crystal; space group; system; method; result
MnRhCoZn; F-43m, No. 216; (110) slab, 6.1 Å thick film; r2SCAN; net magnetization 1.53 μ_B/atom
WSnS2Se2; Cm, No. 8; -; rVV10; cell volume per atom 23.8 Å³/atom